Simulation summary

Within r2SCAN with HSE06 band edges, a Zr-for-Si substitution in alpha-silicon nitride (on the 6c site with 4 N neighbours at a mean 1.74 Å, in the growth that favours it most, with chemical potentials relative to the elements of -2.88 eV for Zr and -1.6 eV for Si) (remark: not converged with the cell's size; an unsure finite-size correction; not checked against measurements) is found to have a formation energy with Fermi level at valence band top (charge -3) of 18.17 eV and a formation energy with Fermi level at valence band top (charge -4) of 24.02 eV.
layered hexagonal Al$_{0.67}$Sc$_{0.33}$N with Ti donors on 18.8% of the cation sublattice and compensating metal-site vacancies on 6.25% of it, flat layers imposed (stress-free, one quasi-random Al20Sc16Ti9N48 cell) was studied in DFT (r2SCAN) (remark: not checked against measurements), where its energy relative to the wurtzite phase equals 11.9 meV per formula unit.
Within LAK on r2SCAN geometries, an In atom (neighbours O at 2.13, 2.14, 2.15, 2.15, 2.27 and 2.36 Å; nearest metal Zn at 3.08 Å; 6.1 Å from the defect) at an O vacancy holding one H (charge 0; as H on metal; the missing O was bonded to 4 Zn; nearest metals Zn at 1.7 Å, Zn at 1.8 Å, Zn at 2.3 Å, Zn at 3.2 Å and Zn at 3.4 Å) in amorphous indium-zinc oxide (1:2 In:Zn) (remark: not checked against measurements; a learned potential made the glass; the isotropic part lacks core polarization; this form is never the stable one in HSE06) is found to have an isotropic ¹¹⁵In hyperfine coupling of 25.1 MHz, a principal ¹¹⁵In hyperfine value (smallest in size) of 24.6 MHz, a principal ¹¹⁵In hyperfine value (middle in size) of 24.8 MHz and a principal ¹¹⁵In hyperfine value (largest in size) of 26.0 MHz.
one Sc atom on free-standing monolayer graphene with a single-hexagon pore of six missing atoms was studied in r2SCAN+rVV10 (remark: this method missed its lab check), where its binding energy (at its deepest site, against the free atom, positive if bound) equals 8.85 eV, its energy relative to bulk Sc (at its deepest site) equals -4.65 eV and its energy relative to an adatom on the pristine sheet (at its deepest site) equals -7.29 eV.
the reaction Ta(HN(CH3)2)N* → TaN* + HN(CH3)2* on N-terminated ε-TaN(10-11) was studied in rev-vdW-DF2, where its Ta-N distance in the transition state (breaking bond) equals 2.70 Å, its magnitude of the transition state's imaginary frequency (rigid slab) equals 146 cm-1, its net Bader charge on the adsorbate in the transition state equals -0.48 e and its zero-point correction to the forward barrier equals -0.05 eV.
Within rev-vdW-DF2, the reaction Rh(acac)(CO)2(g) + 5/2 H2(g) → Rh(s) + 4 CO(g) + 3 CH4(g) (acac: acetylacetonate) (remark: this method missed its lab check, putting depositions too far uphill) is found to have an electronic reaction energy of 1.28 eV, a reaction free energy with each gas at 1 bar (200 °C) of -1.34 eV, a reaction free energy with each gas at 1 bar (300 °C) of -1.89 eV and a reaction free energy with each gas at 1 bar (400 °C) of -2.42 eV.
Within ωB97M-V//ωB97X-D3(BJ), the gas-phase dissociative ionization e⁻ + Ru(CO)2(CNMe) → Ru(CO)(CNMe) + CO⁺ + 2 e⁻ (CNMe: methyl isocyanide) (remark: not checked against measurements; a ground state's spin is unsure) is found to have a thermochemical threshold energy at 0 K of 16.00 eV.
a single In dopant replacing a host atom 5.4 Å under the Cu(100) surface was studied in rev-vdW-DF2, where its height of In above the clean surface's top atoms equals -5.28 Å, its displacement of In from the lattice site equals 0.08 Å, its distance from In to the nearest Cu equals 2.61 Å, its Bader charge of In equals 0.37 e and its largest displacement of a host atom equals 0.18 Å.